Crystal, Case, Theory, Remark, Zero-point correction to the forward barrier (with hydrogen) [eV], Zero-point correction to the forward barrier (with deuterium) [eV], Zero-point correction to the reverse barrier (with hydrogen) [eV], Zero-point correction to the reverse barrier (with deuterium) [eV], Zero-point correction to the reaction energy (with hydrogen) [eV], Zero-point correction to the reaction energy (with deuterium) [eV]
regular O atom near the interface of SiO2 on 4H-SiC(1-100), "1.2 Å into the amorphous SiO2 from interface 2, total charge +1, reaction: H in a bond of the channel → H on the interface's O", r²SCAN, one path at one site in one model; the bonds that change differ from those named; only H's modes are counted; not checked against measurements, -0.111, -0.079, -0.127, -0.090, 0.016, 0.011
interface-adjacent O vacancy in the Al₂O₃/In₀.₅Ga₀.₅As(001) heterostructure with a cation-terminated In₀.₅Ga₀.₅As surface, "2.0 Å into the amorphous Al2O3 from interface 1, the upper cation-terminated (001) face of In0.5Ga0.5As against Al2O3, total charge 0, reaction: the O vacancy + H2 → 2 H on its cations", r²SCAN, one path at one site in one model; only H's modes are counted; not checked against measurements, 0.026, 0.018, -0.044, -0.031, 0.069, 0.049
a Si dangling bond (backed by two Si and one O) near the interface of HfO2 on Si(001), "0.4 Å into the Si from interface 1, the upper (001) face of Si against HfO2, total charge 0, reaction: Si-H + H′2 → Si-H′ + HH′", r²SCAN, one path at one site in one model; the products have a lower arrangement; only H's modes are counted; the same calculation in HSE06 missed its lab check, -0.035, -0.025, -0.035, -0.025, 0.000, 0.000
SiO₂ on fully strained Si₀.₇₅Ge₀.₂₅(001) (a∥ = a_Si), "Si dangling bond (backed by two Si and one Ge, a model of the Pb1 centre) near the interface, 1.0 Å into the Si0.75Ge0.25 from interface 1, total charge 0, reaction: Si-F + H2O → Si-OH + HF", r²SCAN, "one path at one site in one model; a higher saddle may be missing; only H's modes are counted, with one too many at the saddle; not checked against measurements", 0.018, 0.013, 0.039, 0.028, -0.022, -0.015